Simulation summary

CaIrO3 (space group Cmcm) | r2SCAN | elongation of the crystal's equilibrium form 1.12 | equilibrium morphology flatness 1.1 | Wulff-averaged surface energy 1.384 J m-2 | E_f of a 5 nm nanoparticle -1.767 eV atom⁻¹
AgZn₂O(BO₃) (space group P2₁/c, monoclinic) | HSE06 | calculated minimum direct energy gap 2.70 eV | calculated Eg (with SOC) 2.65 eV